Compound; Space group; System; Theory; Remark; Result
Hf1 N8 Si5; R-3m; -; GFN1-xTB (tight binding); -; "hole eff. mass (directional harmonic avg.) 1.017 m_e; G_Hill 153.5 GPa; aggregate Young's modulus Y (VRH) 374.6 GPa; c11 435.4 GPa; c12 94.66 GPa"
Al1 Cu1 Te2; -; ultrathin sheet, uniaxial ΔL/L_0 = +1.5% along the in-plane direction orthogonal to a shortest lattice vector; optB88-vdW; doubtful; hole eff. mass (directional harmonic avg.) 0.407 m_e